Calculated properties

crystal; symmetry; system; functional; remark; formation energy (E_F = E_g/2) [eV]
tetraindium triselenide (In4Se3); Pnnm, no. 58; Cl at the Se position (ClSe), 4g site at (0.34, 0.42, 0), under growth conditions most favorable to the defect; r2SCAN+rVV10 with HSE06 band edges; -; 0.12
distrontium stannate (Sr2SnO4); Cmce, no. 64; vacant Sr site (VSr), Δμ at the growth limit of lowest defect ΔH_f; r2SCAN with HSE06 band edges; -; 1.87
La3CuGeSe7; P63, no. 173; vacant Cu site (VCu), Δμ at the growth limit of lowest defect ΔH_f; r2SCAN+rVV10 with HSE06 band edges; further charges may be stable; -0.02
24R-carborundum; -; H interstitial (H_{i}), Δμ at the growth limit of lowest defect ΔH_f; r2SCAN with HSE06 band edges; -; 2.57
BiInS3; P21/m, no. 11; Bi-on-In antisite defect (BiIn), Δμ at the growth limit of lowest defect ΔH_f; r2SCAN+rVV10 with HSE06 band edges; further charges may be stable; 0.19
bismuth pyrotitanate (Bi2Ti2O7); C2/m, no. 12; Cl at the O position (ClO), Wyckoff site 8j, x = 0.23, y = 0.33, z = 0.74, optimal growth conditions for forming the defect; r2SCAN with HSE06 band edges; further charges may be stable; 0.99
Rb3Tl2I5; C2/m, no. 12; H interstitial (H_{i}), Δμ at the growth limit of lowest defect ΔH_f; r2SCAN+rVV10 with HSE06 band edges; -; 2.21
SbO(AsO4); P212121, no. 19; vacant O site (VO), Wyck. 4a, frac. coords. 0.19 0.02 0.81, most defect-favoring growth limit; r2SCAN with HSE06 band edges; -; 0.96
YVO4; Cmcm; Co on Y's site, in the growth that favours it most; r2SCAN with HSE06 band edges; -; 1.15
Cd5SeS4; R3m, no. 160; Se-on-S antisite defect (SeS), Wyck. 3a, frac. coords. 0 0 0.25, most defect-favoring growth limit; r2SCAN+rVV10 with HSE06 band edges; -; 0.03
Sn(IO3)4; P-1; interstitial O, in equilibrium with the phases into which the crystal would decompose; r2SCAN+rVV10 with HSE06 band edges; -; 1.72
Mg2GaPN4; Pmn21, no. 31; vacant N site (VN), Wyckoff site 4b, x = 0.22, y = 0.81, z = 0.09, growth conditions minimizing the defect formation energy; r2SCAN with HSE06 band edges; further charges may be stable; 2.17